Calculated properties

According to RPA@r²SCAN, Ni6PdW [P4/mmm, no. 123] has a formation energy of 0.0 eV per atom. At the HSE06 hybrid DFT level, Mo2VSiN2 [P4mm, no. 99] (remark: doubtful: it includes the strain energy of another functional's geometry) shows a formation energy of -0.2 eV per atom.